- Ag3TeS3 [P2_1/m, #11], (001) surface plane, 8.1 Å thick film: GGA-PBEsol work function 4.9 eV